Computed values

According to DFT (r2SCAN), Zr4InN2 [Cmcm] has a plasma frequency of 3.20 eV, a rms Fermi velocity of 4.26 ×10⁵ m/s, a resistivity times mean free path of 21.8 ×10⁻¹⁶ Ω m², a lowest plasma frequency of 2.28 eV, a highest plasma frequency of 4.34 eV and a resistivity times mean free path along best axis of 12.3 ×10⁻¹⁶ Ω m². At the DFT (r2SCAN) level, Pd3RhLa2Sb4 [P-4m2] shows an electrons per atom (filled shells, Pd 4d) of 9.3, a band centre from the Fermi level (filled shells, Pd 4d) of -3.64 eV, an electrons per atom (filled shells, Sb 5s) of 1.6, a band centre from the Fermi level (filled shells, Sb 5s) of -9.93 eV, an electrons per atom (filled shells, Sb 5p) of 3.4 and a band centre from the Fermi level (filled shells, Sb 5p) of -3.66 eV. At the DFT (r2SCAN) level, CaZrO3 (calcium zirconium oxide) [R3c] shows a r2SCAN gap without the coupling of 4.98 eV. At the r²SCAN+rVV10 level, SrAgBi2 [P4/nmm] shows an absorption of a small sphere in water (400 to 700 nm) of 26 μm²/μm³ and an absorption of a small sphere in water (700 to 1350 nm) of 6.3 μm²/μm³. At the r²SCAN+U level, Cs2CrN5O15 [P3221] shows a mean Bader charge (Cs) of 0.95 e, a mean Bader charge (Cr) of 1.91 e, a mean Bader charge (N) of 0.90 e and a mean Bader charge (O) of -0.55 e. At the r²SCAN+rVV10 level, Tl2TeI8 [C2/m] shows a calculated band gap of 0.9 eV. According to r²SCAN+rVV10, AlPdCa2 [R3m] has a mean Bader basin volume (Ca) of 25.6 Å³, a mean Bader basin volume (Pd) of 43.6 Å³ and a mean Bader basin volume (Al) of 22.3 Å³. According to r²SCAN+rVV10, In4CeNaS8 [R3m] has a nearest neighbours (In–S) of 2.52 Å, a nearest neighbours (Na–S) of 2.59 Å and a nearest neighbours (Ce–S) of 2.76 Å. According to DFT (r2SCAN), RuCoYP2 [I-4m2] has an interband ε2 (0.5 eV) of 33, an interband ε2 (0.75 eV) of 33, an interband ε2 (1 eV) of 34, an interband ε2 (1.25 eV) of 25, an interband ε2 (1.5 eV) of 21 and an interband ε2 (2 eV) of 16. According to DFT (r2SCAN), TiSc3Na3S8 [R-3m] has an energy above hull of 11 meV/atom, a cohesive energy of 4.81 eV/atom and a density of 2.69 g/cm³. According to DFT (r2SCAN), PtPdB [Fdd2] has a mean Bader basin volume (Pd) of 15.2 Å³, a mean Bader basin volume (Pt) of 16.5 Å³ and a mean Bader basin volume (B) of 6.4 Å³. At the DFT (r2SCAN) level, Ga2Nb [Pnma] shows a bulk modulus of 143 GPa. According to DFT (r2SCAN), AgPt2RhSc4 [R-3m] has a shear modulus of 48.2 GPa, a Young's modulus of 129 GPa, a Poisson ratio of 0.34, a density of 9.07 g/cm³, a hydrostatic bulk modulus of 133 GPa and a universal anisotropy index of 0.07. At the DFT (r2SCAN) level, AuPt3Mg4 [R-3m] shows a wavelength (dip in reflectance) of 650 nm and a reflectance (dip in reflectance) of 70 %. According to DFT (r2SCAN), NpO3 (neptunium trioxide) [I4/mcm] has a sizes of spin moments (with spin-orbit coupling, Np) of 0.87 μB. At the r²SCAN+rVV10 level, Lu2Te5O13 [P-1] shows a gap slope with pressure of -38.4 meV/GPa, a calculated gap slope with log volume of 1.90 eV, a calculated least direct gap slope with log volume of 0.90 eV and a hydrostatic bulk modulus of 49.6 GPa. At the DFT (r2SCAN) level, NiHoP [P63/mmc] shows a width of hyperbolic range of 0.00 eV and a mean interband ε2 from 800 to 2500 nm of 16. According to DFT (r2SCAN), AlRhCa [Pbcm] has a calculated band gap of 0.0 eV. At the DFT (r2SCAN) level, InTl2RbBr4 [P2/m] shows a r2SCAN gap without the coupling of 2.16 eV. At the DFT (r2SCAN) level, Cr2Hf2Si2C [C2/m] shows a states at the Fermi level of 0.59 per eV per atom. At the r²SCAN+rVV10 level, K3Te2S [P-62m] shows an energy above hull of 34 meV/atom, a cohesive energy of 2.83 eV/atom, a density of 2.97 g/cm³ and a formation energy with spin-orbit coupling of -1.019 eV/atom. According to DFT (r2SCAN), Co2Si (dicobalt silicide) [Pbcm] has a formation energy of -0.2 eV/atom. In the lab, Co2Si (Co2Si type, orthorhombic, Pnma) shows a formation enthalpy of -27.6 kcal/mol, or -0.399 eV/atom. At the r²SCAN+rVV10 level, Na3Bi3PaSe8 [R-3m] shows a distance to the next valence band of its spin of 1.53 eV. At the r²SCAN+rVV10 level, Al2ZnBr8 [C2/m] shows a field gradient Vzz (Zn) of 3.17 ×10²¹ V/m², a field gradient's asymmetry (Zn) of 0.03, a quadrupole coupling size (Zn) of 9.35 MHz, a highest NQR line (Zn) of 2.81 MHz, a field gradient Vzz (Al) of -1.41 ×10²¹ V/m² and a field gradient's asymmetry (Al) of 0.78. At the r²SCAN+U level, Ag2CuMnO4 [P2/m] shows a nearest neighbours (Mn–O) of 1.86 Å, a nearest neighbours (Cu–O) of 1.98 Å and a nearest neighbours (Ag–O) of 2.04 Å. According to DFT (r2SCAN), AcRhSiN [P4/nmm] has an electrons per atom (filled shells, Si 3p) of 2.2, a band centre from the Fermi level (filled shells, Si 3p) of -4.27 eV, an electrons per atom (filled shells, N 2p) of 4.0 and a band centre from the Fermi level (filled shells, N 2p) of -3.67 eV. According to DFT (r2SCAN), Au2LaSr [Amm2] has a width of hyperbolic range of 0.00 eV and a mean interband ε2 from 800 to 2500 nm of 36. According to DFT (r2SCAN), VMnNi4 [C2/m] has a quadrupole coupling size (Mn) of 16.3 MHz and a highest NQR line (Mn) of 4.82 MHz. According to hybrid DFT (HSE06), HfZnCs2S4 [Fddd] has a calculated band gap of 4.2 eV. According to DFT (r2SCAN), W6AlSi [Pm-3] has an interband ε2 (3 eV) of 22 and an interband ε2 (5 eV) of 16. According to r²SCAN+U+rVV10, MnRaCl5 [Cc] has an energy above hull of 0.0 meV/atom, a density of 4.25 g/cm³ and a formation energy with spin-orbit coupling of -1.965 eV/atom. At the r²SCAN+rVV10 level, C8H6AgF6N4P [Fdd2] shows an electron effective mass of 4.60 m_e.